Calculated properties

orthorhombic calcium stannate, aluminum-on-tin substitution (AlSn) by r²SCAN with HSE06 band edges -> zero phonon line (electron capture at charge 0) 2.86 eV, relaxation energy (electron capture at charge 0) 1.07 eV, mean phonon energy (electron capture at charge 0) 58 meV, lower bound on the Huang Rhys factor (electron capture at charge 0) 18.7, classical barrier to nonradiative capture (electron capture at charge 0) 0.75 eV, emission peak if radiative (electron capture at charge 0) 1.79 eV
orthorhombic ErGe2Ir (Immm), (100) surface plane, terminated by ErGe2Ir over ErGe2Ir by r²SCAN -> outer atoms move out from slab middle (Ir) -0.12 Å, outer atoms move out from slab middle (Ge) 0.22 Å
tetragonal ThNBr (thorium nitride bromide) (P4/nmm), thorium interstitial (Th_i), in the growth regime where the defect forms most readily by r²SCAN+rVV10 with HSE06 band edges -> formation energy with Fermi level at valence band top (charge -2) 13.68 eV
SrCa(CO3)2 (Pmc21), Li on Ca's site by r²SCAN with HSE06 band edges (remark: further charges may be stable) -> zero phonon line (electron capture at charge 0) 4.95 eV, relaxation energy (electron capture at charge 0) 1.22 eV, mean phonon energy (electron capture at charge 0) 70 meV, lower bound on the Huang Rhys factor (electron capture at charge 0) 17.6, classical barrier to nonradiative capture (electron capture at charge 0) 2.83 eV, emission peak if radiative (electron capture at charge 0) 3.72 eV
monoclinic Mn2PtSe6 (C2/m) by r²SCAN+rVV10 -> layer ionisation energy 5.48 eV, layer electron affinity 4.95 eV, layer thickness between outermost nuclei 2.78 Å, layer strain when freed -0.2 %, layer spacing in the crystal 5.93 Å, shortest contact between layers 3.75 Å
CaFe2O4-type strontium yttrium oxide, interstitial hydrogen atom (H_i), in the growth regime where the defect forms most readily by r²SCAN with HSE06 band edges -> formation energy with Fermi level at valence band top (charge +1) -1.81 eV, formation energy with Fermi level at valence band top (charge -1) 5.18 eV
orthorhombic HfO2 (hafnium oxide) (Pca21), strontium-on-hafnium substitution paired with a tantalum-on-hafnium substitution (SrHf–TaHf) by PBE0 (remark: some electrons of Sr_Hf–Ta_Hf(-6) may be the host's own; Sr_Hf–Ta_Hf(-6) may not be converged; some electrons of Ta_Hf(-4) may be the host's own) -> binding energy (positive if they attract) (Sr_Hf(-2) + Ta_Hf(-4) → Sr_Hf–Ta_Hf(-6)) -0.93 eV
cubic CoO6Sr2Ta (Fm-3m), (111) surface plane, terminated by a half-occupied layer of Co over SrO3 by r²SCAN+U -> filled surface states above valence top 0.11 eV, empty surface states below conduction bottom 0.91 eV, tensile surface stress averaged over directions -2.2 N/m
rhombohedral MnPdTe2 (R3m) by r²SCAN+rVV10 -> nearest neighbours (Pd–Te) 2.66 Å, nearest neighbours (Mn–Te) 2.67 Å
CaBi2O4 (C2/c), self-trapped electron by r²SCAN (remark: no self-trapped carrier was found) -> trapping energy 0.00 eV
Ba0.381Pb0.619TiO3 (P4mm), disordered solid solution by r²SCAN -> volume 13.0 Å³ per atom
CaSn2O4 (Imma), (011) surface, ending in half a plane of Ca over Sn, from the bulk band edges by r²SCAN -> electron affinity 1.51 eV
monoclinic Ca7CuO12Pt2 (C2), Ca–Cu antisite pair, charge: 0 by r²SCAN -> energy to exchange two nearby atoms -0.09 eV
A15 triniobium aluminide, (110) surface plane, terminated by Al over Nb by r²SCAN -> work function 4.63 eV
half-Heusler PtSbSc, (110) surface plane, terminated by PtSbSc over PtSbSc, from the bulk band edges by HSE -> ionization potential 4.06 eV
chalcopyrite Sb2SiZn, carbon-on-antimony substitution (CSb) by HSE -> transition level above valence band (0/-1) 0.01 eV, transition level below conduction band (0/-1) 1.16 eV